Calculated properties

HgCuAl<sub>2</sub>O<sub>4</sub> [P-6m2, No. 187] / SevenNet-l3i5 (machine-learned potential) (remark: without LO-TO splitting) / highest zone-center phonon frequency: 730 cm-1